1. wurtzite GaN in P6_3mc, no. 186, complex formed by a Mg dopant on a Ga site and a Li interstitial defect, lowest-energy structure taken separately for each charge: r2SCAN meta-GGA (remark: not checked against measurements) lowest eigenvalue of the elastic dipole tensor in charge state 0 (positive for lattice expansion) 6.7 eV, middle principal value of the elastic dipole tensor P_ij at q = 0 (positive = expands the crystal) 8.6 eV, largest principal value of the elastic dipole tensor in charge state 0 (positive for lattice expansion) 9.9 eV
2. reaction Hf(N(CH3)2)2(Cp)* → Hf(N(CH3)2)2* + (Cp)* on Si-terminated HfSi(210) (axes b < c < a): harmonic transition-state theory on rev-vdW-DF2 (remark: this method missed its lab check on barriers; DFT didn't follow the whole path) decadic logarithm of the forward rate coefficient in s⁻¹ at 200 °C -0.1, decadic logarithm of the forward rate coefficient in s⁻¹ at 300 °C 2.4, decadic logarithm of the forward rate coefficient in s⁻¹ at 400 °C 4.3, log10 of the reverse rate coefficient in s⁻¹ per surface site at 300 °C, for unit coverages of the reacting species 7.4
3. interstitial Ti in a-SiCN:H with 21 at.% H, charge state +4, E_F at midgap, averaged over the lowest-energy site of each cell: PBEsol on r2SCAN geometries (remark: not checked against measurements; the glass is a bond-switching model; the guest binds to a flaw of the glass in some cells; the glass settled further in some cells) solution energy with respect to elemental bulk Ti 3.19 eV, insertion energy relative to an isolated Ti atom -2.63 eV
4. H(ads) on CoSi(100) with Co/Si termination and 5.1 I(ads) per nm² already present, slab area 1.17 × 10⁻¹⁴ cm² per cell: rev-vdW-DF2 (remark: the search may have missed a lower arrangement of the layer) net QTAIM charge on the adsorbate -0.20 e, Δφ on adsorption -0.05 eV, maximum harmonic vibrational wavenumber of the adsorbate 1361 1/cm
5. O vacancy in the interfacial region between Al2O3 and the As-terminated In0.5Ga0.5As(001) substrate, 5.2 Å into the amorphous Al2O3 from interface 1, the upper As-terminated (001) face of In0.5Ga0.5As against Al2O3, total charge 0, reaction: the O vacancy + H2 → 2 H on its cations: r2SCAN meta-GGA (remark: one path at one site in one model; only H's modes are counted, with one too many at the saddle; not checked against measurements) zero-point energy correction to the forward activation energy, with hydrogen -0.002 eV, zero-point correction to the forward migration or reaction barrier for ²H -0.002 eV, ZPE correction to the reverse activation energy (H) -0.028 eV, change in reverse barrier height due to zero-point energy, D case -0.020 eV, zero-point energy contribution to ΔE of reaction, with hydrogen 0.025 eV, zero-point energy correction to the reaction energy, with deuterium 0.018 eV
6. amorphous InGaO_x (In/Ga = 1/5), Ga atom (bonded to 4 O; 3.61 Å from the defect) at an O vacancy with one H 2.2 Å away (charge -1; as H on metal; the missing O was bonded to 3 Ga; the metals nearest to the vacant site are Ga at 1.5 Å, Ga at 1.6 Å, Ga at 2.2 Å, In at 3.2 Å and Ga at 3.4 Å): LAK on r2SCAN geometries (remark: such values missed their lab check; a learned potential made the glass; metals trap two of the electrons, and in HSE06 such forms are almost never as stable as charge +1) C_Q(⁷¹Ga) 23.3 MHz
7. GeS2 in non-crystalline form, reaction Ge-S + NH3 → Ge-NH2 + H-S of one molecule with one Ge-S bond, single reaction site picked for a low TS: breaking bond 2.14 Å, first shell of attacked Ge 3 S, first shell of leaving S 2 Ge, angle at leaving atom 100°: PBE0-D3(BJ) on r2SCAN+rVV10 geometries (remark: a learned potential made the glass) calculated zone-center band gap of the bare supercell before adding the molecule 2.79 eV, calculated reactant-state energy gap of the cell at the Gamma point (molecule alongside) 3.25 eV
8. Rh(hfac)(CO)2 adsorbed on Rh(211) precovered with 5.6 NH per nm², 1.78 nm² cell, hfac: hexafluoroacetylacetonate: optB88-vdW//rev-vdW-DF2 (remark: the same calculation in rev-vdW-DF2 missed its lab check on clean surfaces; it binds differently on the clean surface) change in adsorption energy relative to the clean surface (positive = weaker binding) 1.29 eV
9. cubic Y2O3, Ti dopant on an Y site, lowest-energy structure taken separately for each charge: DD-r2SCAN (remark: not checked against measurements) V_rel (q = 0) -10.6 Å³
10. oxidation of Si(SiH3)F2-H at its Si-H bond by H2O2 with added NH3 in aqueous solution (cluster model of Si), microsolvated by 3 additional waters, 1 M etchant with its components preassociated, oxidation via a stepwise route: ωB97M-V/SMD//B3LYP-D4 (remark: this method missed its lab check; probably too high, as this functional overestimates saddles with a long O-O bond) TS2 electronic energy relative to separated reactants (H-O forms, Si-H breaks, O-O breaks, H transfer) 0.9 kJ mol⁻¹
11. SiI2OC(CH3)(CHC(CH3)(O)) adsorbed on Co/Si-terminated CoSi2(110): rev-vdW-DF2 minimum adsorbate–surface C–Co distance 2.09 angstrom, minimum adsorbate–surface O–Si distance 1.72 angstrom, minimum adsorbate–surface C–Si distance 2.00 angstrom, minimum adsorbate–surface Si–Co distance 2.24 angstrom, minimum Si-Si bond length between adsorbate and surface 2.69 angstrom, minimum adsorbate–surface I–Co distance 2.64 angstrom
12. one V atom on a substrate-free 1H-MoTe2 single layer with an isolated Te vacancy in the upper atomic plane of Te: rev-vdW-DF2 on r2SCAN+rVV10 geometries (remark: the same calculation in r2SCAN+rVV10 missed its lab check) binding energy at the most stable site, relative to the free atom (positive = bound) 4.75 eV, most favorable site energy, adatom on the perfect sheet as reference -2.74 eV